Calculated properties

| Formula | System | Method | Remark | Oxygen-17 quadrupolar coupling C_Q [MHz] |
|---|---|---|---|---|
| a-InGaZnO4 (low density, 5.53 g/cc) | O atom (bonded to 3 In and 1 Zn; 3.66 Å from the defect) at an O vacancy (charge 0; the missing O was bonded to 2 Ga and 3 Zn; nearest metals Zn at 1.7 Å, Ga at 1.7 Å, Ga at 2.3 Å, Zn at 2.4 Å and Zn at 2.5 Å) | HSE06 on r2SCAN geometries | such values missed their lab check; a learned potential made the glass; the sign means little, as η is near 1 | -3.30 |